DFT results

TiGe2(010) (Fddd) on SrS(100) (Fm-3m) was studied in r2SCAN+rVV10, where its shortest nearest-neighbour distance across the interface equals 2.57 Å and its interface dipole equals 1.90 eV.
LiTl(100) (Pm-3m) on CrGeTe3(0001) (R-3) was studied in r2SCAN+rVV10, where its shortest nearest-neighbour distance across the interface equals 2.54 Å and its interface dipole equals -2.15 eV.
Within r2SCAN+rVV10, Fd-3m ZrMo2(100) on P4/nmm WO3(001) is found to have a shortest nearest-neighbour distance across the interface of 2.11 Å and an interface dipole of -2.40 eV.
Within r2SCAN+rVV10, V(110) (Im-3m) on ZnGeO3(0001) (R-3) is found to have a shortest nearest-neighbour distance across the interface of 2.22 Å and an interface dipole of 1.58 eV.
Fm-3m VH2(111) on R-3m YOF(0001) was studied in r2SCAN+rVV10, where its shortest nearest-neighbour distance across the interface equals 2.43 Å and its interface dipole equals 0.19 eV.
Within r2SCAN+rVV10, ZrB12(100) (Fm-3m) on ZrO2(100) (Pca21) is found to have a shortest nearest-neighbour distance across the interface of 1.43 Å and an interface dipole of -0.08 eV.
ZrSi(010) (Cmcm) on SnF4(001) (I4/mmm) was studied in r2SCAN+rVV10, where its shortest nearest-neighbour distance across the interface equals 2.20 Å and its interface dipole equals -2.59 eV.
Within r2SCAN+rVV10, Co(0001) (P63/mmc) on GeTe(111) (Fm-3m) is found to have a shortest nearest-neighbour distance across the interface of 2.42 Å and an interface dipole of 0.85 eV.
Im-3m Cr(110) on Ia-3 In2O3(110) was studied in r2SCAN+rVV10, where its shortest nearest-neighbour distance across the interface equals 1.87 Å and its interface dipole equals 0.71 eV.
Pm-3m ScRh3(110) on R-3m SnSb2Te4(0001) was studied in r2SCAN+rVV10, where its shortest nearest-neighbour distance across the interface equals 2.55 Å and its interface dipole equals -0.13 eV.
ScGe2(010) (Cmcm) on Si3N4(10-10) (P63/m) was studied in r2SCAN+rVV10, where its shortest nearest-neighbour distance across the interface equals 2.10 Å and its interface dipole equals -2.14 eV.
CoPt(001) (P4/mmm) on BaHfN2(001) (P4/nmm) was studied in r2SCAN+rVV10, where its shortest nearest-neighbour distance across the interface equals 3.16 Å and its interface dipole equals 2.99 eV.
Within r2SCAN+rVV10, TaC(100) (Fm-3m) on BPO4(100) (I-4) is found to have a shortest nearest-neighbour distance across the interface of 2.42 Å and an interface dipole of 0.32 eV.
TaB(010) (Cmcm) on SiC(110) (F-43m) was studied in r2SCAN+rVV10, where its shortest nearest-neighbour distance across the interface equals 2.11 Å and its interface dipole equals -0.65 eV.
Ti3B4(001) (Immm) on CrSi2(10-10) (P6222) was studied in r2SCAN+rVV10, where its shortest nearest-neighbour distance across the interface equals 2.28 Å.
Within r2SCAN+rVV10, Cu6Sn5(110) (C2/c) on InI(111) (Cmcm) is found to have a shortest nearest-neighbour distance across the interface of 2.58 Å and an interface dipole of -0.02 eV.
PtSi(100) (Pnma) on Ca2Pt3O8(0001) (R-3m) was studied in r2SCAN+rVV10, where its shortest nearest-neighbour distance across the interface equals 1.62 Å and its interface dipole equals 1.24 eV.
LaRh(001) (Cmcm) on Cu2GeSe3(010) (Cc) was studied in r2SCAN+rVV10, where its shortest nearest-neighbour distance across the interface equals 2.41 Å and its interface dipole equals -1.54 eV.
Within r2SCAN+rVV10, Sc5Si3(10-10) (P63/mcm) on KZnF3(110) (Pm-3m) is found to have a shortest nearest-neighbour distance across the interface of 2.02 Å and an interface dipole of -0.60 eV.
Within r2SCAN+rVV10, SrGa4(112) (I4/mmm) on InGaAs2(100) (P-4m2) [zincblende (110)] is found to have a shortest nearest-neighbour distance across the interface of 2.51 Å and an interface dipole of -0.72 eV.
LaRh(010) (Cmcm) on Ta3N5(001) (Cmcm) was studied in r2SCAN+rVV10, where its shortest nearest-neighbour distance across the interface equals 2.09 Å and its interface dipole equals -0.57 eV.
Within r2SCAN+rVV10, Fm-3m LaBi(100) on P4/nmm BaHI(001) is found to have a shortest nearest-neighbour distance across the interface of 3.27 Å and an interface dipole of -0.25 eV.
Within r2SCAN+rVV10, I4/mcm Ta2Si(112) on Cmcm CsCuO(110) is found to have a shortest nearest-neighbour distance across the interface of 1.94 Å and an interface dipole of 2.57 eV.
Nb(111) (Im-3m) on HfO2(111) (Fm-3m) was studied in r2SCAN+rVV10, where its shortest nearest-neighbour distance across the interface equals 2.06 Å and its interface dipole equals 0.14 eV.
Ir3Ge7(110) (Im-3m) on PbSe(110) (Fm-3m) was studied in r2SCAN+rVV10, where its shortest nearest-neighbour distance across the interface equals 2.51 Å and its interface dipole equals 0.38 eV.
Hf2S(0001) (P63/mmc) on Te(10-10) (P3121) was studied in r2SCAN+rVV10, where its shortest nearest-neighbour distance across the interface equals 2.79 Å and its interface dipole equals -0.38 eV.
TiAl3(112) (I4/mmm) on LaBO3(100) (Pnma) was studied in r2SCAN+rVV10, where its shortest nearest-neighbour distance across the interface equals 1.95 Å and its interface dipole equals 1.56 eV.
YSi(010) (Cmcm) on ZnGeO3(0001) (R-3) was studied in r2SCAN+rVV10, where its shortest nearest-neighbour distance across the interface equals 2.37 Å and its interface dipole equals -0.52 eV.
Within r2SCAN+rVV10, P63/mmc AlTi4N3(0001) on Pbcm CaNb2O4(010) is found to have a shortest nearest-neighbour distance across the interface of 3.48 Å and an interface dipole of 2.60 eV.
Co(100) (Fm-3m) on CaTiO3(010) (Pnma) was studied in r2SCAN+rVV10, where its shortest nearest-neighbour distance across the interface equals 1.95 Å and its interface dipole equals 0.23 eV.
Within r2SCAN+rVV10, Pnma MoGe2(001) on Pmn21 Cu2CdGeS4(110) is found to have a shortest nearest-neighbour distance across the interface of 2.37 Å and an interface dipole of -0.63 eV.
Fe3O4(100) (Fd-3m) on MgSe(100) (Fm-3m) was studied in r2SCAN+rVV10, where its shortest nearest-neighbour distance across the interface equals 2.22 Å and its interface dipole equals -0.11 eV.